Within HSE06, CaAgBi (P63mc) (at 2 GPa) is found to have a volume of 25.8 Å³ per atom. Cd₄S₂SeTe (No. 156) was studied in MACE-MPA-0 (machine-learned potential) (remark: without LO-TO splitting), where its highest zone-center phonon equals 261 cm⁻¹. MgCd₂Sn₂O₅ (No. 8) was studied in PBEsol, where its hole mass (harmonic mean over directions) equals 1.318 m_e. Within HSE06, Hf₄GaO₈ (No. 216) (-1.5% (001) biaxial strain) is found to have a calculated band gap of 0.00 eV. CoCu₄In (No. 216) (+1.6% (001) biaxial strain) was studied in LDA, where its density of states within about 0.2 eV of the Fermi level equals 0.821 states/eV per atom, its spin polarisation near the Fermi level equals -49.30 % and its largest spin moment on one atom equals 1.011 μB. Within MACE-MPA-0 (machine-learned potential), Zr₂Fe₃Co (No. 194) is found to have a lowest optical phonon at the zone centre (negative if imaginary) of 78.46 cm⁻¹. Ru₂CuAl₃ (No. 123) was studied in PBEsol, where its density of states within about 0.2 eV of the Fermi level equals 0.354 states/eV per atom, its shear modulus (Hill average) equals 107.1 GPa, its Young's modulus (Hill average) equals 268.7 GPa, its elastic constant C11 equals 312.3 GPa, its elastic constant C12 equals 121.2 GPa and its elastic constant C13 equals 115.0 GPa. SnB₂VO₆ (No. 148) was studied in HSE06, where its magnetic moment equals 0.10 μB per atom. Within PET-OMAD-S (machine-learned potential), NaHg₂LaP₂ (No. 164) (remark: doubtful: it relaxed to a cell whose proportions differ from the given one's by over 8%) is found to have a lowest optical phonon at the zone centre (negative if imaginary) of 44.50 cm⁻¹. Ta₄Ir₃ (No. 191) was studied in MACE-MPA-0 (machine-learned potential), where its elastic constant C44 equals 38.17 GPa, its Poisson's ratio (Hill average) equals 0.379, its longitudinal speed of sound in a polycrystal equals 4.463 km/s, its transverse speed of sound in a polycrystal equals 1.974 km/s and its elastic Debye temperature equals 259.6 K. CuAlSiTe4 (I-4) was studied in r2SCAN, where its calculated band gap equals 1.21 eV. Within r2SCAN+rVV10, NiPd₅Si₃ (No. 119) is found to have a volume of 14.7 Å³ per atom.